Calculated properties

Compound	Symmetry	System	Functional	Remark	Result
bulk crystalline ZrF₄	C2/c	etch reaction ZrF4(s) + CH3OH(g) → ZrF3(OCH3)(g) + HF(g)	HSE06-D3(BJ)//r²SCAN+rVV10	only r2SCAN+rVV10 has a lab check's verdict	overall reaction energy, normalized per atom removed 2.61 eV
perovskite CaTiO₃ supercell of 8 formula units with 1 Ti vacancy and 2 O vacancies	-	minimum-energy configuration among those sampled, fully optimized, P1 symmetry, a ≤ b ≤ c in pseudocubic notation	r²SCAN+rVV10	not checked against measurements; includes local shifts around the defects	mean polar displacement Δ_Ti along a 0.063 Å; mean polar off-centring of titanium along the b axis 0.041 Å; mean polar displacement Δ_Ti along c 0.001 Å
tetragonal polymorph of Hf₀.₅Zr₀.₅O₂ (P42/nmc)	-	lattice-matched to the polar phase's (111) plane under -2% biaxial strain, own minimum-energy orientation, cation disorder from a single Hf₁₆Zr₁₆O₆₄ SQS	r²SCAN+rVV10	the tetragonal cell is distorted, and is tetragonal only on average	average Born effective charge of Hf 5.13 e; average Born effective charge of Zr 5.24 e; average Born effective charge of O -2.59 e
hydroxylated m-ZrO₂(1̄11), OH_br density = 4.5 nm⁻² (br = bridging)	-	reaction O-H* + O-Zr(NEtMe)3* → (O)2Zr(NEtMe)2* + HNEtMe (later ligand exchange; following O-H* + Zr(NEtMe)4 → O-Zr(NEtMe)3* + HNEtMe; the grafted Zr is bonded to two O of the surface), in-plane supercell area 1.33 nm²	r²SCAN+rVV10	-	zero-point energy correction to the activation energy -0.14 eV
the reaction Al(Me-amd)I2* → AlI2* + Me-amd* on Al/Ni-terminated NiAl(110)	-	Me-amd: N,N'-dimethylacetamidinate	r²SCAN+rVV10//rev-vdW-DF2	the same calculation in rev-vdW-DF2 missed its lab check	activation energy (E_a) relative to the adsorbed reactant state 0.36 eV; transition-state level on the energy profile, with the gas-phase reactant as zero -1.54 eV
breakdown of CHC(C)O already adsorbed on copper (111) into CCO* and CH*	-	-	optB88-vdW//rev-vdW-DF2	the same calculation in rev-vdW-DF2 missed its lab check; a lower path, on which other bonds change too, may exist	activation energy (E_a) relative to the adsorbed reactant state 0.59 eV
Ga vacancy near the interface of Al2O3 on GaN(0001)	-	6.1 Å into the GaN from interface 1, the Ga face, (0001), of GaN against Al2O3, at a site bonded to 4 N, Fermi level at the VBM of GaN, against α-Ga	HSE06	one site in one model; not converged with the cell's size; a hybrid's energy for a metal is a doubtful reference; not checked against measurements	formation energy for a defect charge of -3 13.16 eV
antipolar orthorhombic (Pbca) Hf0.5Zr0.5O2 with V on 12.5% of the cation sites and N on 6.25% of the anion sites	-	stress-free, one quasi-random Hf14Zr14V4O60N4 cell	LDA	not checked against measurements	energy relative to the polar orthorhombic Pca2_1 phase 4.1 meV per formula unit